When Nb2O5 (amorphous) is measured, the band gap is 3.4 eV. HSE06 predicts that B-Nb2O5 has a calculated widest gap near the Fermi level of 4.062 eV and a calculated gap between filled and empty levels of 4.062 eV. Experimentally, CdSnAs2 (I-42d) has a band gap of 0.26 eV (chalcopyrite, 298 K). HSE06 gives chalcopyrite CdSnAs2 in I-42d a calculated widest gap near the Fermi level of 0.345 eV and a calculated gap between filled and empty levels of 0.345 eV.